Calculated properties

Q: What does HISS+SOC give for rhombohedral InGaP2(11-20) surface in R-3m, #166 (4.0 Å thick film)?
A: The conduction band minimum below the vacuum level is 4.10 eV.